Calculated properties

Crystal; Symmetry; Functional; Formation energy from the elements [eV/atom]
Ge2MoSi2W; Cmmm, orthorhombic; GGA-PBEsol; -0.30